| Crystal | Symmetry | Functional | Computed lowest direct bandgap [eV] | Computed fundamental gap including spin–orbit effects [eV] |
|---|---|---|---|---|
| InMg$_{2}$AgTe$_{4}$ | I$\bar{4}$2m | HSE06 | 2.06 | 1.79 |